First-principles data

formula & case & method & remark & ε(+1/0) − E_VBM (orthorhombic Hf0.5Zr0.5O2) [eV] \\
\hline
oxygen at an interstitial site near the junction of orthorhombic-phase Hf0.5Zr0.5O2(100) and amorphous SiO2 & 1.2 Å into the amorphous SiO2 from interface 1, bonded to 1 O + 1 Si at charge +2, bonded to 1 Hf + 1 Si at charge -2 & TASK & one site in one model; includes a wider rearrangement of the stack; the defect moves or rebonds away from this site; its depth differs with its charge; the same calculation in HSE06 missed its lab check & 1.60 \\